First-principles data

compound  theory  remark  reaction energy with each species adsorbed separately [eV]
the reaction CHCC* → CHC* + C* on Ru(10-11)  optB88-vdW//rev-vdW-DF2  not checked against measurements  -0.73
reaction Mo((CH3)3CN)2(CH3NCH2)(N(CH3)2)* → Mo((CH3)3CN)2(N(CH3)2)* + CH3NCH2* on Mo(321)  rev-vdW-DF2  this method puts whole depositions too far uphill  -1.39
surface reaction cyclo[C(CHCH)CHCHCHCH](ads) → cyclo[C(CCH)CHCHCHCH](ads) + H(ads) on CoAl(110) with mixed Al/Co termination  rev-vdW-DF2  not checked against measurements  -0.34